Calculated properties

antipolar orthorhombic Pbca HfO2 with an yttrium cation fraction of 6.25% and a compensating oxygen-vacancy concentration of 1.56% of O sites, εxx = εyy = +1% referred to the polar phase's (111) plane, this phase's own lowest-energy orientation, one SQS realization, Hf30Y2O63 / r2SCAN+rVV10 (remark: not checked against measurements) / film energy relative to the polar orthorhombic phase (Pca2_1) film: -12.7 meV per formula unit
tetragonal (P42/nmc) Hf0.5Zr0.5O2 with Sr on 3.12% of the cation sites and compensating vacancies on 1.56% of the O sites, clamped to the polar phase's (111) plane at -1% biaxial strain, in its own lowest orientation, one quasi-random Zr16Hf15SrO63 cell / r2SCAN meta-GGA (remark: the same calculation in r2SCAN+rVV10 missed its lab check; the tetragonal cell is distorted, and is tetragonal only on average) / film energy relative to the polar orthorhombic phase (Pca2_1) film: 30.7 meV per formula unit
polar orthorhombic (Pca21) Hf0.5Zr0.5O2 with Mg on 3.12% of the cation sites and compensating vacancies on 1.56% of the O sites, εxx = εyy = +1% referred to the polar phase's (001) plane, this phase's own lowest-energy orientation, one SQS realization, Zr16Hf15MgO63 / r2SCAN meta-GGA (remark: not checked against measurements) / film energy relative to the polar orthorhombic phase (Pca2_1) film: -5.5 meV per formula unit
polar orthorhombic (Pca21) Hf0.5Zr0.5O2 with Ba on 3.12% of the cation sites and compensating vacancies on 1.56% of the O sites, εxx = εyy = -2% referred to the polar phase's (001) plane, this phase's own lowest-energy orientation, one SQS realization, Zr16Hf15BaO63 / r2SCAN meta-GGA (remark: not checked against measurements) / film energy relative to the polar orthorhombic phase (Pca2_1) film: -21.7 meV per formula unit
antipolar orthorhombic (Pbca) ZrO2 with Al on 6.25% of the cation sites and Ta on 6.25% of the cation sites, clamped to the polar phase's (001) plane at 0% biaxial strain, in its own lowest orientation, one quasi-random Zr28Al2Ta2O64 cell / HSE06 on r2SCAN+rVV10 geometries (remark: not checked against measurements) / film energy relative to the polar orthorhombic phase (Pca2_1) film: 26.6 meV per formula unit
non-polar orthorhombic (Pbcn) Hf0.5Zr0.5O2, clamped to the polar phase's (101) plane at +3% biaxial strain, in its own lowest orientation, one quasi-random Hf16Zr16O64 cell / GGA-PBEsol (remark: not checked against measurements) / film energy relative to the polar orthorhombic phase (Pca2_1) film: 25.5 meV per formula unit
polar orthorhombic (Pca21) HfO2 with In on 6.25% of the cation sites and compensating vacancies on 1.56% of the O sites, εxx = εyy = +2% referred to the polar phase's (111) plane, this phase's own lowest-energy orientation, one SQS realization, Hf30In2O63 / DFT-LDA (remark: not checked against measurements) / film energy relative to the polar orthorhombic phase (Pca2_1) film: 0.0 meV per formula unit
antipolar orthorhombic Pbca ZrO2 with a gadolinium cation fraction of 12.5% and a compensating oxygen-vacancy concentration of 3.12% of O sites, εxx = εyy = 0% referred to the polar phase's (111) plane, this phase's own lowest-energy orientation, one SQS realization, Zr28Gd4O62 / r2SCAN meta-GGA (remark: not checked against measurements; a more distorted form of the stress-free polar phase is lower) / film energy relative to the polar orthorhombic phase (Pca2_1) film: -14.0 meV per formula unit
P42/nmc-phase ZrO2 (tetragonal), epitaxially strained to the (101) plane of the polar phase at +3% biaxial strain, in its own lowest-energy orientation / HSE06 on r2SCAN+rVV10 geometries (remark: the same calculation in r2SCAN+rVV10 missed its lab check; the tetragonal cell is distorted, and is tetragonal only on average) / film energy relative to the polar orthorhombic phase (Pca2_1) film: -0.2 meV per formula unit
tetragonal HfO2:Ce (P42/nmc, Ce at 12.5% of cations), εxx = εyy = +2% referred to the polar phase's (111) plane, this phase's own lowest-energy orientation, one SQS realization, Hf28Ce4O64 / r2SCAN meta-GGA (remark: the same calculation in r2SCAN+rVV10 missed its lab check; the tetragonal cell is distorted, and is tetragonal only on average) / film energy relative to the polar orthorhombic phase (Pca2_1) film: 27.3 meV per formula unit
polar orthorhombic (Pca21) Hf0.5Zr0.5O2 with Lu on 6.25% of the cation sites and compensating vacancies on 1.56% of the O sites, εxx = εyy = +2% referred to the polar phase's (001) plane, this phase's own lowest-energy orientation, one SQS realization, Hf15Zr15Lu2O63 / HSE06 on r2SCAN+rVV10 geometries (remark: not checked against measurements) / film energy relative to the polar orthorhombic phase (Pca2_1) film: -13.5 meV per formula unit
tetragonal P42/nmc HfO2 with Gd substituting 6.25% of the cation sites and charge-compensating vacancies on 1.56% of the O sites, εxx = εyy = +2% referred to the polar phase's (111) plane, this phase's own lowest-energy orientation, one SQS realization, Hf30Gd2O63 / DFT-LDA (remark: the same calculation in r2SCAN+rVV10 missed its lab check; the tetragonal cell is distorted, and is tetragonal only on average) / film energy relative to the polar orthorhombic phase (Pca2_1) film: 1.8 meV per formula unit
tetragonal P42/nmc ZrO2 with Be substituting 3.12% of the cation sites and charge-compensating vacancies on 1.56% of the O sites, εxx = εyy = -2% referred to the polar phase's (001) plane, this phase's own lowest-energy orientation, one SQS realization, Zr31BeO63 / DFT-LDA (remark: the same calculation in r2SCAN+rVV10 missed its lab check) / film energy relative to the polar orthorhombic phase (Pca2_1) film: -45.2 meV per formula unit
tetragonal P42/nmc ZrO2 with Ba substituting 6.25% of the cation sites and charge-compensating vacancies on 3.12% of the O sites, εxx = εyy = 0% referred to the polar phase's (001) plane, this phase's own lowest-energy orientation, one SQS realization, Zr30Ba2O62 / r2SCAN+rVV10 (remark: this method missed its lab check; the tetragonal cell is distorted, and is tetragonal only on average) / film energy relative to the polar orthorhombic phase (Pca2_1) film: 33.0 meV per formula unit